Computed values

Bi<sub>3</sub>AsSe<sub>6</sub>, two-dimensional (2D) nanosheet, uniaxial Δa/a<sub>0</sub> = +4.8%, with a the shortest lattice vector; DFT-PBE; energy difference ΔE with respect to the unstrained lattice: 11.86 meV atom⁻¹; in-plane uniaxial stress (+ tensile, − compressive): 2.735 N/m
ordered AlSe<sub>0.5</sub>S<sub>0.5</sub> in P-6m2, (0001) plane strained biaxially by +3%; HSE06@PBE; calculated lowest direct bandgap: 2.528 eV
Mg2SnBr6, sheet, -3% biaxial strain in its plane; DFT-PBE; ionization potential (IP): 6.24 eV
B2AsSb in P-4m2, -1% biaxial strain in the (001) plane; DFT-r2SCAN; energy difference ΔE with respect to the unstrained lattice: 2.693 meV atom⁻¹; average in-plane stress (tensile positive): -2.713 GPa
ordered In<sub>0.5</sub>Ga<sub>0.5</sub>Se<sub>0.5</sub>Te<sub>0.5</sub> in P-6m2, 4 GPa; MACE-MPA-0+D3(BJ) (machine-learned potential); volume per atom: 26.5 Å3/atom
LiPdGa2 in Fm-3m, +0.8% biaxial strain in the (001) plane; AM05; calculated VBM–CBM gap: 0.00 eV
RbMg2AsSe in I-4m2, -1.5% biaxial strain in the (001) plane; DFT-r2SCAN; calculated VBM–CBM gap: 1.12 eV
ordered Ga<sub>0.25</sub>Al<sub>0.75</sub>N in P-43m; SevenNet-l3i5 (machine-learned potential); volume per atom: 10.9 Å3/atom
ordered ZnS<sub>0.8</sub>Se<sub>0.2</sub> in R3m; PET-OMat-S (machine-learned potential); elastic constant C<sub>44</sub>: 27.83 GPa
nickel monoantimonide in P6<sub>3</sub>/mmc, hexagonal wurtzite as starting point; DFT-PBEsol; volume per atom: 20.4 Å3/atom
ZrSi<sub>2</sub>O<sub>6</sub> in C2, +1% [100] uniaxial strain; DFT-PBE; effective mass of electrons: 0.67 m_0
CrBaSTe in Pmm2; DFT-PBEsol; magnetic moment per atom: 1.00 μ_B/atom